- Pb4SiC5 (space group R3m): r2SCAN+rVV10 density of states within about 0.2 eV of the Fermi energy 0.369 states/eV per atom
- Au2Ca2AsSb (space group P3m1, no. 156), ε_biax = +3% in the (0001) plane: LDA density of states within about 0.2 eV of the Fermi energy 0.096 states/eV per atom
- L12 InAg3, uniaxial [110] strain of +1.2%: LDA (VWN) density of states within about 0.2 eV of the Fermi energy 0.298 states/eV per atom, ⟨vF⟩ 12.19 10⁵ m/s
- LuGeSi (space group Cmcm, no. 63), at the lattice parameters of YGeSi: LDA+U density of states within about 0.2 eV of the Fermi energy 0.409 states/eV per atom
- NiCu intermetallic (space group Pm-3m, no. 221): mBEEF density of states within about 0.2 eV of the Fermi energy 0.842 states/eV per atom, ⟨vF⟩ 3.344 10⁵ m/s, DOS spin polarization near EF -65.52 %, largest local magnetic moment (spin contribution) 0.414 Bohr magnetons
- antiperovskite Sc3InN (space group Pm-3m), +2.4% biaxial strain in the (111) plane: GGA-PBEsol density of states within about 0.2 eV of the Fermi energy 0.489 states/eV per atom, energy difference ΔE with respect to the unstrained lattice 15.04 meV atom⁻¹, average in-plane stress (tensile positive) 5.717 GPa
- Zr4FeCu3 intermetallic (space group Pmmm, no. 47): GGA-PBEsol density of states within about 0.2 eV of the Fermi energy 1.003 states/eV per atom, largest local magnetic moment (spin contribution) 0.364 Bohr magnetons
- Mn6RuPd (space group Pm-3), on the lattice of V6RuPd: r2SCAN+rVV10 (remark: doubtful) density of states within about 0.2 eV of the Fermi energy 0.867 states/eV per atom, DOS spin polarization near EF -7.86 %, largest local magnetic moment (spin contribution) 3.523 Bohr magnetons
- Cd2ScPd3 intermetallic (space group P4/mmm, no. 123): LDA (VWN) density of states within about 0.2 eV of the Fermi energy 0.350 states/eV per atom
- rock-salt YSe (space group Fm-3m): LDA density of states within about 0.2 eV of the Fermi energy 0.478 states/eV per atom, ⟨vF⟩ 8.695 10⁵ m/s
- Ga3PAs2 (space group Immm, no. 71), at the lattice parameters of In3PAs2: GGA-PBEsol density of states within about 0.2 eV of the Fermi energy 0.637 states/eV per atom
- indium zinc nitride (In2ZnN) (space group Cmcm, no. 63), uniaxial [100] strain of +1.5%: LDA density of states within about 0.2 eV of the Fermi energy 0.221 states/eV per atom
- Pb2NbS5Se (space group P3m1, no. 156), at the lattice parameters of NbSn2S5Se: r2SCAN-L density of states within about 0.2 eV of the Fermi energy 0.328 states/eV per atom
- SrMg2Zn2 (space group I4/mmm): HSE density of states within about 0.2 eV of the Fermi energy 0.507 states/eV per atom
- Au5Al2 intermetallic (space group I4/mmm, no. 139), P = 2.5 GPa: GGA-PBEsol density of states within about 0.2 eV of the Fermi energy 0.276 states/eV per atom
- In2B3N4As (space group Imm2, no. 44): LDA density of states within about 0.2 eV of the Fermi energy 0.209 states/eV per atom
- hafnium molybdenum platinum sulfide (HfMoPtS6) (space group P3m1, no. 156): r²SCAN density of states within about 0.2 eV of the Fermi energy 0.167 states/eV per atom
- YHfFe2CGe2 (space group Cm): r²SCAN density of states within about 0.2 eV of the Fermi energy 0.456 states/eV per atom
- CoRu3Ni3 intermetallic (space group Imm2, no. 44): HSE density of states within about 0.2 eV of the Fermi energy 0.449 states/eV per atom, DOS spin polarization near EF -14.92 %, largest local magnetic moment (spin contribution) 2.240 Bohr magnetons
- Sn2VSSe5 (space group P3m1, no. 156): rev-vdW-DF2 density of states within about 0.2 eV of the Fermi energy 0.367 states/eV per atom, DOS spin polarization near EF 68.55 %, largest local magnetic moment (spin contribution) 1.351 Bohr magnetons
- InMoIr2 intermetallic (space group P4/mmm, no. 123): r²SCAN density of states within about 0.2 eV of the Fermi energy 0.469 states/eV per atom, ⟨vF⟩ 6.533 10⁵ m/s
- NbMnRuGa (space group F-43m): LDA (VWN) density of states within about 0.2 eV of the Fermi energy 0.913 states/eV per atom, ⟨vF⟩ 2.177 10⁵ m/s, DOS spin polarization near EF -71.46 %, largest local magnetic moment (spin contribution) 0.822 Bohr magnetons
- Pd2Pt2Al intermetallic (space group I4/mmm, no. 139), uniaxial [100] strain of +3%: LDA density of states within about 0.2 eV of the Fermi energy 1.020 states/eV per atom
- indium magnesium antimonide (InMgSb) (space group R3m, no. 160): r²SCAN density of states within about 0.2 eV of the Fermi energy 0.308 states/eV per atom